Q: What does r2SCAN give for La₃Ag₂Zn₂Si₄ (114) (Immm)?
A: The work function is 3.70 eV.

Q: What does HSE06 give for CeHf7O16 (P1)?
A: The calculated band gap E_g is 3.85 eV.

Task: estimate the r2SCAN result for Ba₂NpO₅ (C2/c).
Answer: rigidity modulus 36 GPa and elastic modulus 95 GPa

Q: What does derived from AMSET without the carriers' screening of phonons (r²SCAN's bands fitted to HSE06's, with spin-orbit coupling), and from the phonons' Boltzmann equation (r²SCAN) give for rhombohedral Lu₆MoO₁₂ (temperature: 300)?
A: The figure of merit zT at 900 K and optimal electron doping, with κ_l scaled from its 300 K value is 0.0264.